{"compound": "isolated Cr⁰–Nb⁰ atom pair", "system": "lowest electronic state found, relative to the separate atoms", "method": "scalar-relativistic LDA", "remark": "not checked against measurements", "interaction energy (0.25 Å apart) [eV]": 10084.8, "interaction energy (0.3 Å apart) [eV]": 6691.2, "interaction energy (0.35 Å apart) [eV]": 4450.4, "interaction energy (0.4 Å apart) [eV]": 3085.9, "interaction energy (0.45 Å apart) [eV]": 2214.0, "interaction energy (0.5 Å apart) [eV]": 1620.8}
{"compound": "isolated Cd⁰–Bi⁰ atom pair", "system": "lowest electronic state found, relative to the separate atoms", "method": "scalar-relativistic PBE0", "remark": "not checked against measurements; lacks spin-orbit coupling, which matters here", "interaction energy (1.2 Å apart) [eV]": 146.0, "interaction energy (1.3 Å apart) [eV]": 95.30, "interaction energy (1.4 Å apart) [eV]": 62.23, "interaction energy (1.5 Å apart) [eV]": 40.88, "interaction energy (1.6 Å apart) [eV]": 26.97, "interaction energy (1.8 Å apart) [eV]": 11.76}
{"compound": "isolated Y⁰–Rh⁰ atom pair", "system": "lowest electronic state found, relative to the separate atoms", "method": "scalar-relativistic CCSD(T)", "remark": "not checked against measurements", "interaction energy (0.3 Å apart) [eV]": 10495.1, "interaction energy (0.45 Å apart) [eV]": 3552.4, "interaction energy (0.5 Å apart) [eV]": 2557.4, "interaction energy (0.7 Å apart) [eV]": 863.4, "interaction energy (0.8 Å apart) [eV]": 520.2, "interaction energy (0.9 Å apart) [eV]": 308.7}
{"compound": "isolated Rb⁰–Bi⁰ atom pair", "system": "lowest electronic state found, relative to the separate atoms", "method": "scalar-relativistic CCSD(T)", "remark": "not checked against measurements; lacks spin-orbit coupling, which matters here", "interaction energy (3 Å apart) [eV]": -0.468}
{"compound": "isolated B⁰–Rb⁰ atom pair", "system": "lowest electronic state found, relative to the separate atoms", "method": "scalar-relativistic LDA", "remark": "not checked against measurements", "interaction energy (0.9 Å apart) [eV]": 67.73, "interaction energy (1 Å apart) [eV]": 43.44, "interaction energy (1.1 Å apart) [eV]": 27.89, "interaction energy (1.2 Å apart) [eV]": 18.06, "interaction energy (1.3 Å apart) [eV]": 11.84, "interaction energy (1.4 Å apart) [eV]": 7.875}
{"compound": "isolated Co⁰–Kr⁰ atom pair", "system": "lowest electronic state found, relative to the separate atoms", "method": "scalar-relativistic MP2", "remark": "not checked against measurements; less sure, as one determinant describes the pair poorly", "interaction energy (1.5 Å apart) [eV]": 11.21, "interaction energy (1.8 Å apart) [eV]": 3.350, "interaction energy (2.2 Å apart) [eV]": 0.581}
{"compound": "isolated Ba⁰–Lu⁰ atom pair", "system": "lowest electronic state found, relative to the separate atoms", "method": "scalar-relativistic r2SCAN", "remark": "not checked against measurements", "interaction energy (2.6 Å apart) [eV]": -0.271, "interaction energy (2.8 Å apart) [eV]": -0.712}
{"compound": "isolated B⁰–La⁰ atom pair", "system": "lowest electronic state found, relative to the separate atoms", "method": "scalar-relativistic r2SCAN", "remark": "not checked against measurements; r2SCAN's free La atom has a configuration that isn't the lowest in CCSD(T)", "interaction energy (0.8 Å apart) [eV]": 132.3, "interaction energy (0.9 Å apart) [eV]": 85.21, "interaction energy (1 Å apart) [eV]": 54.17, "interaction energy (1.1 Å apart) [eV]": 33.52, "interaction energy (1.2 Å apart) [eV]": 20.13, "interaction energy (1.3 Å apart) [eV]": 11.69}
{"compound": "isolated He⁰–N⁰ atom pair", "system": "lowest electronic state found, relative to the separate atoms", "method": "scalar-relativistic r2SCAN", "remark": "not checked against measurements", "interaction energy (0.05 Å apart) [eV]": 3041.4, "interaction energy (0.07 Å apart) [eV]": 1969.4, "interaction energy (0.1 Å apart) [eV]": 1208.3, "interaction energy (0.125 Å apart) [eV]": 873.9, "interaction energy (0.15 Å apart) [eV]": 660.5, "interaction energy (0.2 Å apart) [eV]": 406.6}
{"compound": "isolated Co⁰–Se⁰ atom pair", "system": "lowest electronic state found, relative to the separate atoms", "method": "scalar-relativistic LDA", "remark": "not checked against measurements", "interaction energy (0.25 Å apart) [eV]": 9457.1, "interaction energy (0.3 Å apart) [eV]": 6206.6, "interaction energy (0.35 Å apart) [eV]": 4176.0, "interaction energy (0.4 Å apart) [eV]": 2826.9, "interaction energy (0.45 Å apart) [eV]": 1984.3, "interaction energy (0.5 Å apart) [eV]": 1441.6}
{"compound": "isolated F⁰–Sn⁰ atom pair", "system": "lowest electronic state found, relative to the separate atoms", "method": "scalar-relativistic LDA", "remark": "not checked against measurements", "interaction energy (0.5 Å apart) [eV]": 894.5, "interaction energy (0.6 Å apart) [eV]": 499.4, "interaction energy (0.7 Å apart) [eV]": 293.7, "interaction energy (0.8 Å apart) [eV]": 180.7, "interaction energy (0.9 Å apart) [eV]": 114.0, "interaction energy (1 Å apart) [eV]": 70.52}
{"compound": "isolated Ti⁰–Sn⁰ atom pair", "system": "lowest electronic state found, relative to the separate atoms", "method": "scalar-relativistic CCSD(T)", "remark": "not checked against measurements", "interaction energy (1.2 Å apart) [eV]": 72.57, "interaction energy (1.3 Å apart) [eV]": 48.60, "interaction energy (1.4 Å apart) [eV]": 32.44, "interaction energy (1.5 Å apart) [eV]": 21.40, "interaction energy (1.6 Å apart) [eV]": 14.09, "interaction energy (1.8 Å apart) [eV]": 5.575}